Calculated properties

At the HSE06 level, Tc on the In site in bixbyite In<sub>2</sub>O<sub>3</sub> [Ia-3] (charge +2, spin 1, on the In site with 6 O at a mean 2.19 Å, about C2 symmetry, nucleus: In with 6 O at 2.12 to 2.31 Å, 3.38 Å from the atom with the most spin, mean of 2 alike) (remark: the isotropic part lacks core polarization) shows a principal ¹¹⁵In hyperfine coupling constant of smallest magnitude of 61.7 MHz, a ¹¹⁵In A-tensor principal component (middle in magnitude) of 62.0 MHz and a largest-magnitude principal value of the ¹¹⁵In hyperfine tensor of 70.2 MHz.
According to HSE06, Li on the Zn site neighboring W on the In site in InGaZnO<sub>4</sub> [P2/m] (Ga and Zn ordered in rows, charge 0, spin 1, on the In site with 6 O at a mean 2.19 Å, about C1 symmetry, nucleus: In with 6 O at 2.15 to 2.25 Å, 3.3 Å from the atom with the most spin) (remark: sensitive to the k-mesh; the isotropic part lacks core polarization) has a principal ¹¹⁵In hyperfine coupling constant of smallest magnitude of 288 MHz, a ¹¹⁵In A-tensor principal component (middle in magnitude) of 289 MHz and a largest-magnitude principal value of the ¹¹⁵In hyperfine tensor of 298 MHz.
At the HSE06 level, Se on P's site next to a vacancy of In in zinc-blende InP [F-43m] (charge -1, spin 1/2, about Cs symmetry, nucleus: In with 4 P at 2.54 to 2.57 Å, 2.55 Å from the atom with the most spin, mean of 2 alike) (remark: the isotropic part lacks core polarization) shows a principal ¹¹⁵In hyperfine coupling constant of smallest magnitude of -96.8 MHz, a ¹¹⁵In A-tensor principal component (middle in magnitude) of -102 MHz and a largest-magnitude principal value of the ¹¹⁵In hyperfine tensor of -107 MHz.